cubic BaTiO₃ was studied in HSE06, where its calculated band gap equals 3.3 eV. Measurements on BaTiO3 (Pm-3m) find a band gap of 3.41 eV (thermal gap from high-temperature equilibrium conductivity (above 600 C), conductivity minimum vs PO2).